Calculated properties

r²SCAN gives an O atom (neighbours Ga at 1.83 Å (which has 4 O), Zn at 2.00 Å (4 O), In at 2.06 Å (5 O)) in low-density a-InGaZnO₄ (ρ = 4.75 g/cm³) (pristine structure from quench run 7) (remark: not checked against measurements; a learned potential made the glass) an initial-state chemical shift of the O 1s binding energy from its mean in the defect-free film of 0.12 eV.
r²SCAN+rVV10 gives the band of the Si-O stretch of OH bonded to Si (mixed with the motion of the slab's own bonds; one mode per cell) at the reacting site before the step O-H* + SiMe3(OEt) → O-SiMe3* + EtOH on amorphous SiO₂ slab bearing 4.1 OH per square nanometer of surface (cell covering 1.5 square nanometres) (remark: such values missed their lab check in r2SCAN+rVV10; one small patch, and a learned potential made the glass; less sure, as it couples to atoms that were held) a harmonic vibrational frequency of 924 cm^-1 and a harmonic wavenumber after deuteration (H → D) of 907 cm^-1.